Calculated properties

With PBEsol on rescaled r²SCAN geometries, we obtain for B trapped at a vacancy of Ru in RuO2 (P42/mnm) (remark: not checked against measurements; run without spin, though r2SCAN would give the crystal moments) a base-10 logarithm of the number of vacancies per host atom needed to bind half of the boron atoms at 100 °C of -37.6, a base-10 logarithm of the number of vacancies per host atom needed to bind half of the boron atoms at 400 °C of -21.2 and a base-10 logarithm of the number of vacancies per host atom needed to bind half of the boron atoms at 800 °C of -13.6. With r2SCAN meta-GGA, we obtain for B bound to the C vacancy in vanadium monocarbide (VC) (No. 225) (remark: not checked against measurements; run without spin, though r2SCAN would give the crystal moments) a base-10 logarithm of the number of vacancies per host atom needed to bind half of the boron atoms at 100 °C of -13.6, a base-10 logarithm of the number of vacancies per host atom needed to bind half of the boron atoms at 400 °C of -7.6 and a base-10 logarithm of the number of vacancies per host atom needed to bind half of the boron atoms at 800 °C of -4.8.